First-principles data

According to vdW-DF3-opt1, a neutral Zn-on-Pt antisite in Sc4PtZn2Ga [R-3m] (32-atom cell) has a DOS within ~0.4 eV of EF of 0.637 states/eV per atom.
At the r²SCAN level, O substituting for N in La3ZnN [R-3c] (1 in 6) shows a DOS within ~0.4 eV of EF of 0.614 states/eV per atom.
At the PBEsol level, rhombohedral Ca4Au2Ge [R-3m] shows a DOS within ~0.4 eV of EF of 0.400 states/eV per atom.
According to PBEsol, Cl substituting for Fe (site 2 of 2) in 6H-BaFeO3 [P63/mmc] (1 in 6) has a DOS within ~0.4 eV of EF of 0.374 states/eV per atom, a spin polarization P close to the Fermi level of -45.68 %, a total spin moment per cell of 14.73 μ_B and a largest single-site spin moment (m_max) of 2.963 μ_B.
At the PBEsol level, a neutral As-on-B antisite defect (site 2 of 4) in monoclinic InAl3B4As8 [Cm] (48-site supercell) shows a DOS within ~0.4 eV of EF of 0.143 states/eV per atom.
At the r²SCAN level, rhombohedral SrCuBi [R3m] shows a DOS within ~0.4 eV of EF of 0.169 states/eV per atom.
At the rVV10 level, Al substituting for Sn (site 4 of 4) in Sn4S6SeTe [P3m1] (1 in 16) shows a DOS within ~0.4 eV of EF of 0.295 states/eV per atom.
According to LDA, monoclinic NiAgCuAl4 [Pm] has a DOS within ~0.4 eV of EF of 0.358 states/eV per atom.
At the r²SCAN+D3(BJ) level, HfPo [P63/mmc] shows a DOS within ~0.4 eV of EF of 0.407 states/eV per atom.
According to r²SCAN+SOC, orthorhombic Pt5In2 [Cccm] has a DOS within ~0.4 eV of EF of 0.481 states/eV per atom.
At the r²SCAN level, a neutral B vacancy in tetragonal BaCo2B2 [I4/mmm] (25-site supercell) shows a DOS within ~0.4 eV of EF of 0.569 states/eV per atom.
At the SOGGA level, Cd at the Al position (next to 5 Al, 4 Co and 1 Sc) in orthorhombic ScCo4Al8 [Immm] (1 in every 16 substituted) shows a DOS within ~0.4 eV of EF of 0.718 states/eV per atom.
According to PBEsol, hcp Au [P6_3/mmc] has a DOS within ~0.4 eV of EF of 0.315 states/eV per atom.
According to SCAN+rVV10, MoPt2-type WPt2 has a DOS within ~0.4 eV of EF of 0.481 states/eV per atom.
According to PBEsol, hexagonal RhAl2 [P-62m] has a DOS within ~0.4 eV of EF of 0.303 states/eV per atom.
According to r²SCAN+rVV10, hexagonal Sc3Hf3MnTe2 [P-62m] has a DOS within ~0.4 eV of EF of 0.724 states/eV per atom, a spin polarization P close to the Fermi level of 6.46 % and a largest single-site spin moment (m_max) of 2.733 μ_B.
At the LDA level, Si at the Sn position in monoclinic Cu2SnTe3 [Cm] (1 in every 5 substituted) shows a DOS within ~0.4 eV of EF of 0.195 states/eV per atom.
At the r²SCAN level, S at the O position (site 4 of 4) in tetragonal Ba2V5O9 [P4/mmm] (1 in every 18 substituted) shows a DOS within ~0.4 eV of EF of 0.380 states/eV per atom.
At the r²SCAN+D3(BJ) level, 1T-TiSe2 [P-3m1] shows a DOS within ~0.4 eV of EF of 0.272 states/eV per atom.
At the r²SCAN level, B at the N position in Ti2InN MAX phase (1 in every 8 substituted) shows a DOS within ~0.4 eV of EF of 0.499 states/eV per atom.
According to r²SCAN, Mg3PdAl [Pmmn] has a DOS within ~0.4 eV of EF of 0.349 states/eV per atom.
According to SOGGA, a neutral C interstitial in orthorhombic Pd13Cu3 [Amm2] (32-site supercell) has a DOS within ~0.4 eV of EF of 1.221 states/eV per atom.
According to PBEsol, Mo at the Cr position in orthorhombic CrFeIr2 [Pmm2] (1 in every 8 substituted) (remark: doubtful) has a DOS within ~0.4 eV of EF of 0.892 states/eV per atom, a spin polarization P close to the Fermi level of -0.15 %, a total spin moment per cell of 0.159 μ_B and a largest single-site spin moment (m_max) of 1.436 μ_B.
At the HSE06 level, a neutral Zn-on-Ni antisite defect (site 1 of 2) in hexagonal MnNi6Zn [P-6m2] (24-site supercell) shows a DOS within ~0.4 eV of EF of 0.286 states/eV per atom, a spin polarization P close to the Fermi level of -24.13 %, a total spin moment per cell of 22.66 μ_B and a largest single-site spin moment (m_max) of 3.910 μ_B.
At the SOGGA level, hexagonal TiPo [P6_3/mmc] shows a DOS within ~0.4 eV of EF of 0.990 states/eV per atom.
At the r²SCAN+SOC level, Ti10Ge3Si3 [Amm2] shows a DOS within ~0.4 eV of EF of 0.652 states/eV per atom.
At the MGGAC level, Mn at the Ni position (site 1 of 2) in hexagonal HfMoNi6 [P-6m2] (1 in every 18 substituted) shows a DOS within ~0.4 eV of EF of 0.747 states/eV per atom.
According to HISS, Mg2Rh9Zn [P4/mmm] has a DOS within ~0.4 eV of EF of 0.578 states/eV per atom.
At the SOGGA level, tetragonal Mn2Au9Ag [P4/mmm] (remark: not the ground state) shows a DOS within ~0.4 eV of EF of 0.462 states/eV per atom, a spin polarization P close to the Fermi level of -36.42 % and a largest single-site spin moment (m_max) of 4.127 μ_B.
According to r²SCAN, triclinic Pt3PdNi7 [P1] has a DOS within ~0.4 eV of EF of 1.078 states/eV per atom, a spin polarization P close to the Fermi level of -70.78 % and a largest single-site spin moment (m_max) of 0.911 μ_B.
At the HSE06 level, a neutral Rh vacancy (12-fold site) in Y3Rh9Sn3Si2 [P-62m] (34-atom cell) shows a DOS within ~0.4 eV of EF of 0.230 states/eV per atom.
At the PBEsol level, Ti2Ta2C3 [P-1] shows a DOS within ~0.4 eV of EF of 0.341 states/eV per atom.